DFT results

the reaction Rh(CO)2* → Rh(CO)* + CO* on Rh(211) by harmonic transition-state theory on r2SCAN+rVV10//rev-vdW-DF2 (remark: the same calculation in rev-vdW-DF2 missed its lab check on barriers; the slab's lower magnetic state isn't used) -> log10 of the forward rate constant in s⁻¹ (200 °C) 10.3, log10 of the forward rate constant in s⁻¹ (300 °C) 10.7, log10 of the forward rate constant in s⁻¹ (400 °C) 10.9, log10 of the backward rate constant in s⁻¹ (300 °C, per site at unit coverages) 9.5
cyclo[C(CH₂CH₂)CHCHCHCH]* + O* → cyclo[C(CHCH₂)CHCHCHCH]* + OH* on Mo(110) by harmonic transition-state theory on RPBE//rev-vdW-DF2 -> log10 of the forward rate constant in s⁻¹ (200 °C, per site at unit coverages) 1.5, log10 of the forward rate constant in s⁻¹ (300 °C, per site at unit coverages) 3.6, log10 of the forward rate constant in s⁻¹ (400 °C, per site at unit coverages) 5.1, log10 of the backward rate constant in s⁻¹ (300 °C, per site at unit coverages) 6.0
the reaction Ru(cyclo[C(CH2)CHCHCHCH])* → Ru* + cyclo[C(CH2)CHCHCHCH]* on Ru(0001) by harmonic transition-state theory on r2SCAN+rVV10//rev-vdW-DF2 (remark: the same calculation in rev-vdW-DF2 missed its lab check on barriers; DFT didn't follow the whole path) -> log10 of the forward rate constant in s⁻¹ (200 °C) 7.1, log10 of the forward rate constant in s⁻¹ (300 °C) 8.1, log10 of the forward rate constant in s⁻¹ (400 °C) 8.8, log10 of the backward rate constant in s⁻¹ (300 °C, per site at unit coverages) 4.5
reaction Mo((CH3)3CNH)(NH2)* → Mo((CH3)3CNH2)(NH)* on Mo/N-terminated β-Mo2N(001) by harmonic transition-state theory on r2SCAN+rVV10//rev-vdW-DF2 (remark: the same calculation in rev-vdW-DF2 missed its lab check on barriers; the program warned about an electronic state) -> log10 of the forward rate constant in s⁻¹ (200 °C) -7.9, log10 of the forward rate constant in s⁻¹ (300 °C) -4.1, log10 of the forward rate constant in s⁻¹ (400 °C) -1.4
the reaction hfac* → CF3C(O)CC(CF3)O* + H* on Ir(111), hfac: hexafluoroacetylacetonate by harmonic transition-state theory on r2SCAN+rVV10//rev-vdW-DF2 (remark: the same calculation in rev-vdW-DF2 missed its lab check on barriers) -> log10 of the forward rate constant in s⁻¹ (200 °C) 7.4, log10 of the forward rate constant in s⁻¹ (300 °C) 8.5, log10 of the forward rate constant in s⁻¹ (400 °C) 9.3, log10 of the backward rate constant in s⁻¹ (300 °C, per site at unit coverages) 6.3
loss of one H atom from adsorbed CH₃NH₂ to the Ni/Si-terminated NiSi(111) surface, leaving CH₂NH₂* and H* by harmonic transition-state theory on r2SCAN+rVV10//rev-vdW-DF2 (remark: the same calculation in rev-vdW-DF2 missed its lab check on barriers; a much lower path may exist) -> log10 of the forward rate constant in s⁻¹ (200 °C) -5.2, log10 of the forward rate constant in s⁻¹ (300 °C) -1.9, log10 of the forward rate constant in s⁻¹ (400 °C) 0.5, log10 of the backward rate constant in s⁻¹ (300 °C, per site at unit coverages) -4.4, log10 of the reaction probability per collision from the gas (300 °C) -4.4
reaction C2H5* → C2H4* + H* on Al-terminated θ-CuAl2(001) precovered with 4.1 C2H5 per nm², A = 1.46 nm² by harmonic transition-state theory on r2SCAN+rVV10//rev-vdW-DF2 (remark: the same calculation in rev-vdW-DF2 missed its lab check on clean surfaces' barriers; the surface itself rearranges) -> log10 of the forward rate constant in s⁻¹ (200 °C) -2.9, log10 of the forward rate constant in s⁻¹ (300 °C) -0.1, log10 of the forward rate constant in s⁻¹ (400 °C) 1.9, log10 of the backward rate constant in s⁻¹ (300 °C, per site at unit coverages) 0.3
HCN* → CH* + N* on the Si-terminated (101̄1) surface of hexagonal MoSi₂ by harmonic transition-state theory on r2SCAN+rVV10//rev-vdW-DF2 (remark: the same calculation in rev-vdW-DF2 missed its lab check on barriers; a much lower path may exist) -> log10 of the forward rate constant in s⁻¹ (200 °C) -6.3, log10 of the forward rate constant in s⁻¹ (300 °C) -2.8, log10 of the forward rate constant in s⁻¹ (400 °C) -0.3, log10 of the backward rate constant in s⁻¹ (300 °C, per site at unit coverages) -2.0, log10 of the reaction probability per collision from the gas (300 °C) -1.0